α-zirconium in P63/mmc, no. 194, [11-20], [0001] shear strain component = +3% by optB88-vdW -> density of states within about 0.2 eV of the Fermi level 1.133 states/eV per atom, mean Fermi velocity 2.897 10⁵ m/s, Drude plasma energy (mean over directions) 3.965 eV, resistivity times mean free path, ρλ (mean over directions) 13.50 10⁻¹⁶ Ω m²
NiCr in Pmma, no. 51 by r²SCAN -> density of states within about 0.2 eV of the Fermi level 0.950 states/eV per atom, mean Fermi velocity 2.399 10⁵ m/s